Formula, Space group, Case, Theory, Result
WNb₇CN₅, Amm2, -, SevenNet-l3i5 (machine-learned potential), bulk modulus K 274 GPa
SnZnAg₂Te₄, Ama2, -, SevenNet-0 (machine-learned potential), formation enthalpy -0.22 eV per atom
WTaS₄, P6̄m2, -, rev-vdW-DF2, formation enthalpy -1.08 eV per atom
GaInPAs, Cm, -0.75% biaxial strain in the (001) plane, PET-MAD-S 1.6 (machine-learned potential), mean atomic volume 24.0 Å³ per atom
Zn4SnSiO8, I-4, on the lattice of Zn4GeSiO8, HSE06@PBE, calculated Eg^dir 3.832 eV
PbSn₆Si₃, Cm, -4.5% uniaxial strain along [100], r²SCAN+D3(BJ), density of states N(E) averaged over approximately EF ± 0.2 eV 0.035 states/eV per atom
SnHfW₂Se₈, C2/m, -, DFT (PBEsol), mean atomic volume 23.4 Å³ per atom
TaW7, P2/m, -, EAM (force field), bulk modulus K 294 GPa